Computed values

## MnFe2Si (space group Fm-3m, cubic), +0.75% uniaxial strain along [001]
r2SCAN+SOC results
density of states within about 0.2 eV of the Fermi energy: 0.866 states/eV per atom
largest single-site spin moment (m_max): 2.836 μ_B
maximum magnitude of the site-projected orbital moment: 0.018 μ_B

## MoAl (space group Pm-3m)
TM results
density of states within about 0.2 eV of the Fermi energy: 1.381 states/eV per atom
average Fermi velocity: 4.344 10⁵ m/s